{"formula": "Nb₂TiC₃", "sg": "C2/m", "xc": "GGA-PBEsol", "Debye temperature (elastic) [K]": 827.5}
{"formula": "Y₃AgIn₅", "sg": "P31m", "case": "point defect V_In⁰ (9-fold site), 27-atom host supercell", "xc": "GGA-PBEsol", "DOS within ~0.4 eV of E_F [states/eV per atom]": 0.465}
{"formula": "nickel trifluoride (NiF₃)", "sg": "R-3", "case": "(11-20) slab, 4.8-Å-thick slab", "xc": "GGA-PBEsol", "electron affinity [eV]": 8.2}
{"formula": "V₇Ru", "sg": "Im-3m", "case": "point defect Vac_V⁰ (next to 8 V), 32-atom host supercell", "xc": "r2SCAN meta-GGA", "avg. 1NN radial relaxation around the defect (+ outward, − inward) [Å]": -0.095, "max. displacement of host atoms [Å]": 0.095}
{"formula": "strontium gallate (SrGa₂O₄)", "sg": "Fd-3m", "xc": "GGA-PBEsol", "average high-frequency dielectric constant": 4.169, "static refractive index n(0) averaged over directions": 2.042, "extraordinary minus ordinary refractive index": 0.000}
{"formula": "Ag2Cr2SnS6", "sg": "C2/m", "case": "(010) surface, 10.7 Å film", "xc": "HSE06 hybrid DFT", "maximum site-projected spin moment [μ_B]": 3.091}
{"formula": "BaLaNO", "sg": "R3m", "case": "(11-20) surface, 9.4 Å film", "xc": "HSE06 hybrid DFT", "computed minimum direct band gap [eV]": 1.546}
{"formula": "layered LiRhO₂", "case": "point defect V_Rh⁰, 28-atom cell, chemical potentials of the pure elements", "xc": "TPSS", "remark": "doubtful: it includes the strain energy of another functional's geometry", "energy of formation [eV]": 0.8}